Calculated properties

## triclinic ReGe<sub>5</sub>N<sub>6</sub>O<sub>3</sub> [#1], intermediate defect pair
GGA-PBEsol results
computed largest gap near E<sub>F</sub>: 2.047 eV
computed gap between the highest occupied and lowest unoccupied levels: 0.190 eV

## orthorhombic Y<sub>6</sub>AsPSb<sub>4</sub> [#65]
GGA-PBEsol results
polycrystalline transverse sound velocity: 2.691 km/s
Θ<sub>D</sub> (elastic): 297.7 K